Simulation summary

| Crystal | Method | Remark | Result |
|---|---|---|---|
| CH3CH(CH3)NCHCH adsorbed on the (010) surface of NiSi with mixed Ni/Si termination (lattice parameters b < a < c) | rev-vdW-DF2 | this method missed its lab check | formation energy E_f with respect to gaseous CH4, NH3 and H2 3.16 eV |
| CH3CO adsorbed on Al/Cu-terminated η2-CuAl(001) (axes b < c < a) | optB88-vdW//rev-vdW-DF2 | the same calculation in rev-vdW-DF2 missed its lab check | formation energy E_f with respect to gaseous CH4, H2O and H2 1.09 eV |